rock-salt burnt lime by DFT-PBE => bulk modulus 106 GPa [lab value: bulk modulus = 105.9 GPa (rocksalt)]
Nb3ZrN4 (P-6m2) by DFT-r2SCAN => bulk modulus 311 GPa
brizziite (sodium metaantimonate) by DFT-PBEsol => bulk modulus 78 GPa
HfTa2C3 (P-3m1) by DFT-PBEsol => bulk modulus 312 GPa
omega-phase titanium by DFT-PBEsol => bulk modulus 120 GPa [lab value: bulk modulus = 138 GPa (ω)]
rock-salt CaS (Fm-3m) by DFT-PBE => bulk modulus 57 GPa [lab value: bulk modulus = 56.7 GPa (oldhamite, isothermal, high-pressure XRD)]
TaW2 (I4/mmm) by DFT-PBEsol => bulk modulus 285 GPa
LaHg2 (P6/mmm) by DFT-PBEsol => bulk modulus 62 GPa
BaAlSi (P-6m2) by PBE+D3(BJ) => bulk modulus 52 GPa
MgAgAs-type LuNiSb by DFT-PBEsol => bulk modulus 107 GPa
AlB2-type hafnium diboride by DFT-PBEsol => bulk modulus 264 GPa [lab value: bulk modulus = 210 GPa (298 K, derived from measured Young's and shear moduli; common value for TiB2, ZrB2 and HfB2)]
full-Heusler HfNi2Sn by DFT-PBEsol => bulk modulus 172 GPa
NbMo3N4 (P-6m2) by DFT-r2SCAN => bulk modulus 358 GPa
TiAgGa2 (I-4m2) by DFT-PBEsol => bulk modulus 114 GPa
ZrVN (P4/nmm) by DFT-PBEsol => bulk modulus 233 GPa
TaWRuC (P-6m2) by PET-MAD-S 1.6 (machine-learned potential) => bulk modulus 280 GPa